DFT results

a-InGaZnO4 obtained at a quenching rate of 3 K ps⁻¹, O atom (bonded to 1 In and 3 Zn at 1.96 to 2.20 Å), defect-free, melt-quenched sample 7 | LAK on r²SCAN geometries (remark: such values missed their lab check; a learned potential made the glass) | quadrupole coupling C_Q of ¹⁷O -1.84 MHz
amorphous mixed oxide of indium, gallium and zinc in the atomic proportions 3:1:2, O atom (bonded to 2 In, 1 Ga and 1 Zn; 3.12 Å from the defect) at interstitial H (charge +1; as a hydroxyl; nearest metals In at 2.6 Å, In at 2.7 Å, Ga at 2.9 Å, In at 3.0 Å and Ga at 3.1 Å) | HSE06 on r²SCAN geometries (remark: such values missed their lab check; a learned potential made the glass) | quadrupole coupling C_Q of ¹⁷O 1.55 MHz
amorphous In-Ga oxide (In:Ga = 3:1), O atom (bonded to 2 In and 1 Ga; to 3 In and 1 Ga without the defect; 2.78 Å from the defect) at interstitial H (charge -1; as H on metal; nearest metals In at 1.8 Å, In at 2.0 Å, Ga at 3.3 Å, Ga at 3.4 Å and Ga at 3.5 Å) | r2SCAN meta-GGA (remark: such values missed their lab check; a learned potential made the glass; usually not the lowest form at this charge; includes a lasting rearrangement of the glass) | quadrupole coupling C_Q of ¹⁷O -4.03 MHz | field-gradient asymmetry η 0.86
amorphous In-Ga-Zn oxide (In:Ga:Zn = 2:1:2), O atom (bonded to 3 In and 1 Zn at 2.11 to 2.22 Å), defect-free, quenched sample 3 | LAK on r²SCAN geometries (remark: such values missed their lab check; a learned potential made the glass) | quadrupole coupling C_Q of ¹⁷O 3.10 MHz
amorphous mixed oxide of indium, gallium and zinc in the atomic proportions 1:1:2, O atom (bonded to 1 In, 1 Ga and 1 Zn; 2.62 Å from the defect) at interstitial H (charge +1; as a hydroxyl; nearest metals In at 2.5 Å, Zn at 2.5 Å, Zn at 2.5 Å, Ga at 2.9 Å and In at 3.2 Å) | r2SCAN meta-GGA (remark: such values missed their lab check; a learned potential made the glass) | quadrupole coupling C_Q of ¹⁷O 5.84 MHz | field-gradient asymmetry η 0.14
amorphous mixed oxide of indium, gallium and zinc in the atomic proportions 1:3:2, O atom (bonded to 2 Ga and 1 Zn; to 1 In and 2 Ga without the defect; 3.53 Å from the defect) at interstitial H (charge -1; as a hydroxyl; nearest metals Ga at 2.4 Å, Zn at 2.6 Å, In at 3.0 Å, Ga at 3.1 Å and Zn at 3.3 Å) | HSE06 on r²SCAN geometries (remark: such values missed their lab check; a learned potential made the glass; metals trap two of the electrons, and in HSE06 such forms are almost never as stable as charge +1; includes a lasting rearrangement of the glass) | quadrupole coupling C_Q of ¹⁷O 5.88 MHz